SbSe2 [C2/m] by rVV10 → E_f -0.18 eV atom⁻¹